Computed values

Within DFT (LDA), polar orthorhombic (Pca21) ZrO2 with Y on 6.25% of the cation sites and compensating vacancies on 1.56% of the O sites ((001) epitaxial film, biaxial strain of +2%, alloy modelled by one Zr30Y2O63 SQS, spatially uniform switching via a tetragonal structure) (remark: not checked against measurements; the tetragonal structure is no minimum here, so the path may pass by others) is found to have a ferroelectric switching barrier of 34.6 meV per formula unit, a reaction energy of polarization switching, E_final − E_initial, without dopant rearrangement of 11.5 meV per formula unit and a ½ΔP on switching, c-axis component of 45.4 μC cm⁻².

wurtzite Ga0.75Sc0.25N with 16.7% Y on the cation sublattice (zero pressure, single Ga28Sc12Y8N48 SQS realization, uniform (no nucleation or domain walls) switching through the layered hexagonal structure) was studied in r2SCAN+rVV10 (remark: not checked against measurements), where its ferroelectric switching barrier equals 164.7 meV per formula unit and its reaction energy of polarization switching, E_final − E_initial, without dopant rearrangement equals -3.3 meV per formula unit.

polar orthorhombic (Pca21) Hf0.5Zr0.5O2 with Al on 6.25% of the cation sites and compensating vacancies on 1.56% of the O sites (stress-free, one quasi-random Hf15Zr15Al2O63 cell, uniform polarization reversal with oxygen crossing the cation planes, through Pbcm) was studied in DFT-PBEsol (remark: not checked against measurements), where its ferroelectric switching barrier equals 140.3 meV per formula unit, its reaction energy of polarization switching, E_final − E_initial, without dopant rearrangement equals 10.9 meV per formula unit and its ½ΔP on switching, c-axis component equals 71.6 μC cm⁻².

Within r2SCAN+rVV10, polar orthorhombic (Pca21) ZrO2 with Al on 6.25% of the cation sites and compensating vacancies on 1.56% of the O sites (ε = +2% (biaxial), (001) film, Zr30Al2O63 SQS supercell, uniform P reversal, oxygen moving across the cation planes via a Pbcm structure) (remark: not checked against measurements; the polar phase is strongly distorted) is found to have a ferroelectric switching barrier of 158.0 meV per formula unit, a reaction energy of polarization switching, E_final − E_initial, without dopant rearrangement of 12.6 meV per formula unit and a ½ΔP on switching, c-axis component of 79.2 μC cm⁻².

Within r2SCAN+rVV10, Pca2₁ ZrO2 ((111) film, equibiaxial strain -1%, lowest known unconstrained path from this search for polarization switching in 32 f.u.) (remark: not checked against measurements) is found to have a ferroelectric switching barrier of 36.1 meV per formula unit.

Within DFT (r2SCAN), polar orthorhombic (Pca21) Hf0.5Zr0.5O2 with Lu on 6.25% of the cation sites and compensating vacancies on 1.56% of the O sites (0 GPa, one Hf15Zr15Lu2O63 quasirandom supercell, spatially uniform +P to −P switching, cross-plane oxygen motion through Pbcm) (remark: not checked against measurements) is found to have a ferroelectric switching barrier of 162.8 meV per formula unit, a reaction energy of polarization switching, E_final − E_initial, without dopant rearrangement of 3.2 meV per formula unit and a ½ΔP on switching, c-axis component of 67.6 μC cm⁻².

polar orthorhombic (Pca21) Hf0.5Zr0.5O2 with Al on 6.25% of the cation sites and compensating vacancies on 1.56% of the O sites (uniform switching with polar-spacer interchange, (111) film, ε_biax = -1%, one quasirandom Hf15Zr15Al2O63 cell) was studied in DFT (LDA) (remark: not checked against measurements), where its ferroelectric switching barrier equals 31.7 meV per formula unit, its reaction energy of polarization switching, E_final − E_initial, without dopant rearrangement equals 20.6 meV per formula unit and its ½ΔP on switching, c-axis component equals 45.6 μC cm⁻².

polar orthorhombic (Pca21) HfO2 with Y on 12.5% of the cation sites, Ce on 6.25% of the cation sites and compensating vacancies on 3.12% of the O sites (stress-free, one quasi-random Hf26Y4Ce2O62 cell, uniform polarization reversal with oxygen crossing the cation planes, through Pbcm) was studied in DFT (r2SCAN) (remark: not checked against measurements; the polar phase is strongly distorted), where its ferroelectric switching barrier equals 219.0 meV per formula unit, its reaction energy of polarization switching, E_final − E_initial, without dopant rearrangement equals 13.2 meV per formula unit and its ½ΔP on switching, c-axis component equals 81.7 μC cm⁻².

Within r2SCAN+rVV10, polar orthorhombic (Pca21) Hf0.5Zr0.5O2 with Ce on 6.25% of the cation sites (stress-free, one quasi-random Hf15Zr15Ce2O64 cell, lowest unconstrained path found for polarization reversal in 32 formula units) (remark: not checked against measurements; its saddle is one of uniform reversal) is found to have a ferroelectric switching barrier of 49.7 meV per formula unit.

polar orthorhombic (Pca21) Hf0.5Zr0.5O2 with Y on 6.25% of the cation sites and compensating vacancies on 1.56% of the O sites ((001)-oriented film at +2% biaxial strain, single Hf15Zr15Y2O63 special quasirandom structure, lowest unconstrained polarization-switching path found for 32 formula units) was studied in DFT-PBEsol (remark: not checked against measurements; the path passes a structure below both polar states; may be too low; its saddle is one of uniform reversal), where its ferroelectric switching barrier equals 10.6 meV per formula unit.

polar orthorhombic (Pca21) HfO2 with Sn on 3.12% of the cation sites and uncompensated vacancies on 3.12% of the O sites (stress-free, one quasi-random Hf31SnO62 cell, uniform polarization reversal with the polar and spacer layers swapping roles) was studied in r2SCAN+rVV10 (remark: not checked against measurements; another path to the same state is lower), where its ferroelectric switching barrier equals 89.8 meV per formula unit.

Within HSE06 on r2SCAN+rVV10 geometries, polar orthorhombic (Pca21) ZrO2 with Mg on 3.12% of the cation sites and compensating vacancies on 1.56% of the O sites (0 GPa, one Zr31MgO63 quasirandom supercell, spatially uniform +P to −P switching, cross-plane oxygen motion through Pbcm) (remark: not checked against measurements) is found to have a ferroelectric switching barrier of 155.0 meV per formula unit.

Within DFT (r2SCAN), wurtzite Al0.75Sc0.25N with 8.33% B on the cation sublattice ((0001)-oriented film at +1% biaxial strain, single Al32Sc12B4N48 special quasirandom structure, lowest unconstrained polarization-switching path found for 48 formula units) (remark: not checked against measurements) is found to have a ferroelectric switching barrier of 52.2 meV per formula unit.

wurtzite AlN with Lu on 33.3% of the cation sites ((0001) film at -3% biaxial strain, one quasi-random Al32Lu16N48 cell, uniform polarization reversal through the layered hexagonal structure) was studied in DFT (LDA) (remark: not checked against measurements), where its ferroelectric switching barrier equals 508.1 meV per formula unit, its reaction energy of polarization switching, E_final − E_initial, without dopant rearrangement equals 3.1 meV per formula unit and its ½ΔP on switching, c-axis component equals 127.5 μC cm⁻².

Within DFT-PBEsol, Hf0.5Zr0.5O2:Ti (Pca2₁, Ti on 6.25% of cation sites) ((111)-oriented film at -2% biaxial strain, single Hf15Zr15Ti2O64 special quasirandom structure, lowest unconstrained polarization-switching path found for 32 formula units) (remark: not checked against measurements) is found to have a ferroelectric switching barrier of 23.3 meV per formula unit.

polar orthorhombic (Pca21) Hf0.5Zr0.5O2 with Ga on 6.25% of the cation sites and compensating vacancies on 1.56% of the O sites (stress-free, one quasi-random Hf15Zr15Ga2O63 cell, lowest unconstrained path found for polarization reversal in 32 formula units) was studied in DFT (LDA) (remark: not checked against measurements), where its ferroelectric switching barrier equals 30.9 meV per formula unit.